Calculated properties

a free-standing (0001) film of 7 cation layers cut from wurtzite (P63mc) ZnO (2×2 cell, with 2 × (OH⁻ added on the positive face and H⁺ added on the negative face), doped with 1 Ga for Zn and 1 N for O per 36 Å² cell, dopants in the outermost cation layer at the polarization's positive face) was studied in r²SCAN on r²SCAN+rVV10 geometries (remark: not checked against measurements; sensitive to the arrangement of H), where its doping-induced change in the vacuum level difference (positive polar surface minus negative polar surface) equals 1.08 eV. free-standing wz-AlN(0001) (bulk space group P6_3mc, thickness of 7 cation layers) (2×2 cell, 3 OH⁻ on the positive face and 3 H⁺ on the negative face, 1 In substituting Al per 33 Å² cell, dopants in the middle layers) was studied in r²SCAN on r²SCAN+rVV10 geometries (remark: not checked against measurements; sensitive to the arrangement of H; its sign can depend on which middle layer the dopants took), where its doping-induced change in the vacuum level difference (positive polar surface minus negative polar surface) equals -0.24 eV. an unsupported (101) nanosheet comprising 6 cationic layers of t-Hf0.5Zr0.5O2 (P42/nmc) (indexed on a 3.6 × 3.6 × 5.2 Å cell, Hf and Zr in alternate planes, with 2 H2O taken up on each face, doped with 1 La for Hf and 1 interstitial H per 45 Å² cell, dopants in the middle layers) was studied in r²SCAN on r²SCAN+rVV10 geometries (remark: not checked against measurements; sensitive to the arrangement of H; its sign can depend on which middle layer the dopants took), where its vacuum-level shift on doping at the face where the level was initially higher minus that at the face where it was initially lower equals 0.71 eV. a free-standing (101) film of 6 cation layers cut from tetragonal (P42/nmc) HfO2 (indexed on a 3.6 × 3.6 × 5.2 Å cell, with 2 H2O taken up on each face, doped with 2 Y for Hf and 1 O vacancy per 45 Å² cell, dopants in the second cation layer at the face with the lower vacuum level before doping) was studied in LDA on r²SCAN+rVV10 geometries (remark: not checked against measurements; sensitive to the arrangement of H), where its vacuum-level shift on doping at the face where the level was initially higher minus that at the face where it was initially lower equals 1.10 eV.